Calculated properties

Within r2SCAN, SiC (silicon carbide) (P6₃mc, #186) is found to have a phonon frequency ω of the mode with the highest Raman intensity of 789 1/cm, an area percentage of the strongest Raman peak of 34, a scattering efficiency of the strongest Raman-active phonon of 52 ×10⁻⁹ per cm per sr, a total Raman efficiency S_tot of 150 ×10⁻⁹ per cm per sr and an average electronic dielectric constant of 6.61. Measurements on SiC (phase not stated) find an electronic permittivity of 6.52 (300 K).
Ca₂NiTe₄O₁₀Cl₂ (P1̄, #2) was studied in r2SCAN+U, where its Ca-projected mean phonon frequency equals 206 1/cm, its Ni-projected mean phonon frequency equals 209 1/cm, its Te-projected mean phonon frequency equals 179 1/cm, its Cl-projected mean phonon frequency equals 131 1/cm and its O-projected mean phonon frequency equals 428 1/cm.
Holes in the valence band of Ba₈HfTi₇O₂₄ (I4mm, #107) was studied in HSE06 + SOC, where its 900 K Seebeck coefficient when doped to 1e+18 carriers per cubic centimeter equals 755 μV/K, its 900 K Seebeck coefficient when doped to 1e+19 carriers per cubic centimeter equals 557 μV/K, its 900 K Seebeck coefficient when doped to 1e+20 carriers per cubic centimeter equals 359 μV/K and its 900 K Seebeck coefficient when doped to 1e+21 carriers per cubic centimeter equals 167 μV/K.
Within r2SCAN, MoAl5 (P6322) (at 300 K) is found to have a size of cubic forces relative to harmonic forces in per cent for classical thermal motion of 14, a percentage contribution of four-phonon processes to the scattering of heat-carrying phonons of 5 and a coherences' conductivity κ_C as a percentage of total lattice thermal conductivity of 3.
CaBi₂Te₄ (R3̄m, #166) was studied in r2SCAN and r2SCAN+rVV10, where its frequency of the highest polar LO mode equals 221 1/cm.
Ca3AuN (Pm-3m) was studied in r2SCAN, where its pressure coefficient of the highest-frequency mode equals 11.3 cm-1/GPa, its mode Grüneisen parameter γ(ω_max) equals 2.04, its minimum phonon Gruneisen parameter with a low-frequency cutoff of 50 cm-1 equals 0.2 and its elastic bulk modulus equals 59 GPa.
Within HSE06 + SOC, holes in the valence band of cotunnite-type barium hydride is found to have a maximum PF/τ at room temperature of 8.7 ×10¹⁰ W/(m K² s), a maximum PF/τ at 600 K of 19 ×10¹⁰ W/(m K² s) and a maximum PF/τ at 900 K of 28 ×10¹⁰ W/(m K² s).
Zn2TeSe (P-4m2) was studied in r2SCAN+rVV10, where its percentage change in lattice constant a for a volume change of 1% equals 0.33 and its Δc/c_0 in percent at a ΔV/V_0 of 1% equals 0.34.
Within r2SCAN, Y₃RuO₆ (R3̄, #148) (remark: without LO-TO splitting) is found to have a maximum zone-center phonon frequency (no LO-TO splitting) of 658 1/cm.
CdSbS₂Cl (Pnma, #62) (at 300 K) was studied in r2SCAN, where its lattice thermal conductivity along the a axis within a single 100 nm grain equals 0.54 W/(m·K), its grain-interior phonon thermal conductivity parallel to b at 100 nm grain size equals 1.3 W/(m·K) and its c-axis lattice thermal conductivity of a single 100 nm grain equals 0.59 W/(m·K).
Ca₂ScAlS₅ (Cmc2₁, #36) (at 600 K) was studied in r2SCAN, where its median speed of the phonons responsible for heat conduction along the hardest heat-flow direction equals 1.7 km s⁻¹ and its median phonon lifetime (heat-carrying modes, minimum-κ direction) equals 1.7 ps.
Within r2SCAN, Y₂Ti₂O₅Se₂ (I4/mmm, #139) (at 300 K) is found to have a median group velocity of heat-carrying phonons along the direction of highest thermal conductivity of 2.3 km s⁻¹ and a median relaxation time τ of the heat carriers in the direction of maximum thermal conductivity of 4.4 ps.